First-principles data

Q: What does r2SCAN give for an O atom (bonded to 2 In and 2 Zn; 2.67 Å from the defect) at an O vacancy holding two H (charge 0; as two H on metals; the missing O was bonded to 4 In; nearest metals In at 2.1 Å, In at 2.3 Å, In at 2.3 Å, In at 2.5 Å and Zn at 3.5 Å) in InGaZnO4 in a low-density amorphous state at 5.53 g/cm³ (remark: not checked against measurements; a learned potential made the glass; the structure isn't a minimum in HSE06; with the core hole its sign may differ)?
A: The O 1s XPS binding energy shift (initial-state approximation) referenced to the mean of all O sites in the defect-free film is 0.18 eV and the initial-state contribution to the O 1s binding energy shift, referenced to the same atom with no defect present is -0.24 eV.